Formula, Symmetry, System, Method, Remark, E_surf [J/m²]
Al1 Mg1 Ni2, Fm-3m, "(110) slab, 10.3 Å film", hybrid DFT (HSE06), doubtful: it includes the strain energy of another functional's geometry, 1.41
C1 Ge3 Si4, P3m1, "(11-20) slab, 5.5 Å film", DFT (r2SCAN), -, 0.77
Bi2 Rh2 Y1, Pmmn, "(010) slab, 7.1 Å film", rev-vdW-DF2, doubtful: it includes the strain energy of another functional's geometry, 0.94
Al1 Ni1 Ti2, I4/mmm, "(100) slab, 6.2 Å film", DFT (r2SCAN), -, 1.96
La1 Mg1 Si2, I4_1/amd, "(110) slab, 4.5 Å film", r²SCAN+SOC, doubtful: it includes the strain energy of another functional's geometry, 1.07
Cd2 Hg1 S1 Se2, P3m1, "(11-20) slab, 10.6 Å film", HISS, doubtful: it includes the strain energy of another functional's geometry, 0.32
Mg1 O2 Zn1, Pmc2_1, "(010) slab, 5.6 Å film", DFT (PBEsol), -, 1.25
D019 WIr3, P63/mmc, "(0001) surface, 4.4 Å film", optB88-vdW, -, 2.79
Y2TeSe, P4mm, "(110) surface, 5.8 Å film", PET-OMAD-S (machine-learned potential), doubtful, 0.33
Ag1 Bi2 Cl1 Se3, P2_1/m, "(010) slab, 4.1 Å film", HISS, doubtful: it includes the strain energy of another functional's geometry, 0.19
Au2 Bi1 Sr2, Cmmm, "(110) slab, 9.0 Å film", PET-OMat-S (machine-learned potential), -, 0.62
CoIn2, I4/mcm, "(101) surface, 8.4 Å film", DFT (r2SCAN), doubtful: it includes the strain energy of another functional's geometry, 0.87
Ti2CSb, P63/mmc, "(11-20) surface, 8.0 Å film", SOGGA, doubtful: it includes the strain energy of another functional's geometry, 2.08
Ir2 Ru1 Si2, P-3m1, "(0001) slab, 10.2 Å film", hybrid DFT (HSE06), doubtful: it includes the strain energy of another functional's geometry, 2.18
Cu2 Ni1 Pd1, R-3m, "(11-20) slab, 7.8 Å film", HSEsol, doubtful: it includes the strain energy of another functional's geometry, 1.71
CsAuTeSe2, C2/c, "(001) surface, 14.5 Å film", hybrid DFT (HSE06), -, 0.06
Fr2 Se3, Cmc2_1, "(110) slab, 19.5 Å film", DFT (PBEsol), -, 0.14
Ga1 Ni1 V4, Cmmm, "(010) slab, 6.2 Å film", DFT (PBEsol), -, 3.53
Al2 Ir1 Mg4 Pt1, P-6m2, "(11-20) slab, 10.8 Å film", DFT (PBEsol), -, 1.41
Sn3AsTe2, C2/m, "(001) surface, 6.6 Å film", vdW-DF3-opt1, doubtful: it includes the strain energy of another functional's geometry, 0.43
As1 S1 Sc1, P4/nmm, "(100) slab, 10.9 Å film", SCAN+rVV10, doubtful: it includes the strain energy of another functional's geometry, 0.96
La1 O3 Y1, R-3, "(0001) slab, 10.2 Å film", DFT (r2SCAN), -, 1.04
Ni2 Se3, R-3c, "(10-11) slab, 5.0 Å film", hybrid DFT (HSE06), doubtful: it includes the strain energy of another functional's geometry, 0.46
Ir5 Ti1, Cmmm, "(100) slab, 7.6 Å film", r²SCAN+SOC, -, 3.22
Cd2 Mg1 S5 Zn2, Imm2, "(100) slab, 7.9 Å film", r²SCAN+D3(BJ), doubtful: it includes the strain energy of another functional's geometry, 0.64
AgAlS2, Pna21, "(010) surface, 15.7 Å film", PET-MAD-S 1.6 (machine-learned potential), -, 0.51
Ag1 Co1 Hf4, P4/mmm, "(110) slab, 8.9 Å film", DFT (PBEsol), -, 1.98
RuRhZnSn, F-43m, "(110) surface, 6.5 Å film", r²SCAN+rVV10, -, 1.99
H4 N2 Sr1, I4_1/amd, "(001) slab, 10.9 Å film", PBEsol+D3(BJ), doubtful: it includes the strain energy of another functional's geometry, 0.56
Au1 Mg4 Pd5, P4/mmm, "(110) slab, 6.8 Å film", r²SCAN+rVV10, -, 1.38
Ba1 Rh1 Zn2, R3m, "(11-20) slab, 6.5 Å film", hybrid DFT (HSE06), doubtful: it includes the strain energy of another functional's geometry, 0.70
Au3 In3 Pd1 Sn3, P3m1, "(11-20) slab, 8.9 Å film", PET-OMat-S (machine-learned potential), -, 0.53